Calculated properties

| Compound | System | Theory | Remark | Thermochemical threshold energy at 0 K [eV] |
|---|---|---|---|---|
| gas-phase dissociative electron attachment e⁻ + V(NtBu)F3 → V(NtBu)F2 + F⁻ | - | PBE0-D3(BJ)//ωB97X-D3(BJ) | not checked against measurements; the double hybrid and the other functionals disagree | 1.71 |
| the gas-phase dissociative ionization e⁻ + Pt(CO)2(PMe3) → Pt(CO)(PMe3) + CO⁺ + 2 e⁻ | - | B2GP-PLYP-D3(BJ)//ωB97X-D3(BJ) | not checked against measurements | 15.02 |
| the gas-phase dissociative electron attachment e⁻ + ZrCp(NMe2) → Zr(NMe2)⁻ + Cp | - | CCSD(T)//ωB97X-D3(BJ) | not checked against measurements | 3.99 |
| the gas-phase dissociative ionization e⁻ + As(NH2)(OtBu)2 → As(NH2)(OtBu) + OtBu⁺ (rearranged) + 2 e⁻ | - | B2GP-PLYP-D3(BJ)//ωB97X-D3(BJ) | not checked against measurements | 9.14 |
| gas-phase ion-pair formation e⁻ + SbMe2(NHtBu) → SbMe2⁻ + NHtBu⁺ (rearranged) + e⁻ | - | r²SCAN-D4//ωB97X-D3(BJ) | not checked against measurements | 6.60 |
| the gas-phase dissociative ionization e⁻ + Co(CO)2(NO)(py) → Co(CO)(NO)(py) + CO⁺ + 2 e⁻ | py: pyridine | B2GP-PLYP-D3(BJ)//ωB97X-D3(BJ) | not checked against measurements | 15.87 |
| the gas-phase ion-pair formation e⁻ + ZnCl2(SMe2) → ZnCl2⁻ + Me2S⁺ + e⁻ | - | CCSD(T)//ωB97X-D3(BJ) | not checked against measurements | 8.40 |
| gas-phase dissociative ionization e⁻ + VH(NHMe)3 → V(NHMe)3 + H⁺ + 2 e⁻ | - | r²SCAN-D4//ωB97X-D3(BJ) | not checked against measurements | 16.18 |
| gas-phase electron-impact dissociative ionization TeH(NiPr2) + e⁻ → H⁺ + Te(NiPr2) + 2e⁻ | - | r²SCAN-D4//ωB97X-D3(BJ) | not checked against measurements | 15.92 |
| the gas-phase dissociative electron attachment e⁻ + P(NH2)(OtBu)2 → P(OtBu)2⁻ + NH2 | - | B2GP-PLYP-D3(BJ)//ωB97X-D3(BJ) | not checked against measurements | 2.98 |
| the gas-phase ion-pair formation e⁻ + NbCl4(NHMe) → NbCl3(NHMe)⁺ + Cl⁻ + e⁻ | - | CCSD(T)//ωB97X-D3(BJ) | not checked against measurements; some of this molecule's thresholds have a large triples correction | 6.72 |
| gas-phase dissociative electron attachment e⁻ + Hf(NHtBu)(OMe)3 → Hf(NHtBu)(OMe)2 + OCH3⁻ | - | PBE0-D3(BJ)//ωB97X-D3(BJ) | not checked against measurements | 3.54 |
| gas-phase dissociative ionization e⁻ + Co(acac)(C2H4) → Co(acac)⁺ + C2H4 + 2 e⁻ | acac: acetylacetonato | PBE0-D3(BJ)//ωB97X-D3(BJ) | not checked against measurements | 8.24 |
| gas-phase dissociative ionization e⁻ + GaMe2(iPr-amd) → GaMe(iPr-amd)⁺ + CH3 + 2 e⁻ | iPr-amd: N,N'-diisopropylacetamidinato | ωB97M-V//ωB97X-D3(BJ) | not checked against measurements | 8.32 |
| gas-phase dissociative ionization e⁻ + RhCp(NCMe) → Rh(NCMe) + Cp⁺ + 2 e⁻ | NCMe: acetonitrile | ωB97M-V//ωB97X-D3(BJ) | not checked against measurements | 11.67 |
| gas-phase ion-pair formation e⁻ + InF3(NCMe) → InF2(NCMe)⁺ + F⁻ + e⁻ | NCMe: acetonitrile | CCSD(T)//ωB97X-D3(BJ) | not checked against measurements | 8.67 |
| the gas-phase dissociative ionization e⁻ + AsH(OiPr)2 → As(OiPr)2 + H⁺ + 2 e⁻ | - | PBE0-D3(BJ)//ωB97X-D3(BJ) | not checked against measurements | 16.43 |
| the gas-phase dissociative electron attachment e⁻ + WF5(NiPr2) → WF5 + NiPr2⁻ | - | r²SCAN-D4//ωB97X-D3(BJ) | not checked against measurements | 2.51 |
| gas-phase dissociative ionization e⁻ + SbMe2(tBu) → SbMe2⁺ + tBu + 2 e⁻ | - | PBE0-D3(BJ)//ωB97X-D3(BJ) | not checked against measurements | 9.55 |
| the gas-phase ion-pair formation e⁻ + GeCl3(OSiH3) → GeCl3⁻ + SiH3O⁺ (rearranged) + e⁻ | - | CCSD(T)//ωB97X-D3(BJ) | not checked against measurements | 6.83 |
| the gas-phase dissociative ionization e⁻ + Ti(SiMe3)(OMe)3 → Ti(OMe)3 + SiMe3⁺ + 2 e⁻ | - | ωB97M-V//ωB97X-D3(BJ) | not checked against measurements | 8.03 |
| gas-phase dissociative ionization e⁻ + CrCp(CO)(NO) → Cr(CO)(NO) + Cp⁺ + 2 e⁻ | - | PBE0-D3(BJ)//ωB97X-D3(BJ) | not checked against measurements | 11.85 |
| gas-phase dissociative ionization e⁻ + TaCl3(NMe2) → TaCl3 + NMe2⁺ (rearranged) + 2 e⁻ | - | ωB97M-V//ωB97X-D3(BJ) | not checked against measurements; a ground state's spin is unsure; spin-contaminated | 9.45 |
| gas-phase dissociative electron attachment e⁻ + NiCl2(NCMe) → NiCl(NCMe)⁻ (rearranged) + Cl | NCMe: acetonitrile | B2GP-PLYP-D3(BJ)//ωB97X-D3(BJ) | not checked against measurements; the double hybrid and the other functionals disagree | 0.78 |